DFT results

compound, case, theory, remark, result
gas-phase reaction MoHCl4 → MoCl3 + HCl, -, PBE0-D3(BJ), not checked against measurements; the products need a change of spin, ΔH‡_298K for a single step 100.5 kJ mol⁻¹; activation entropy ΔS‡ at T = 298 K and p = 1 bar for a single step 21 J/(mol K)
adlayer of dmap on Al-terminated θ-CuAl2(001), "1.83 nm² cell, dmap: 1-dimethylamino-2-propoxide", r2SCAN+rVV10//rev-vdW-DF2, not checked against measurements, "adlayer energy of formation normalised per adsorbate, 0.5 adsorbates per nm², reference gases CH4, H2O, NH3 and H2 2.35 eV; adlayer energy of formation normalised per adsorbate, 1.1 adsorbates per nm², reference gases CH4, H2O, NH3 and H2 2.44 eV; adlayer energy of formation normalised per adsorbate, 1.6 adsorbates per nm², reference gases CH4, H2O, NH3 and H2 2.60 eV; adlayer energy of formation normalised per adsorbate, 2.2 adsorbates per nm², reference gases CH4, H2O, NH3 and H2 2.80 eV; adlayer energy of formation normalised per adsorbate, 2.7 adsorbates per nm², reference gases CH4, H2O, NH3 and H2 2.99 eV; adlayer energy of formation normalised per adsorbate, 3.8 adsorbates per nm², reference gases CH4, H2O, NH3 and H2 3.39 eV"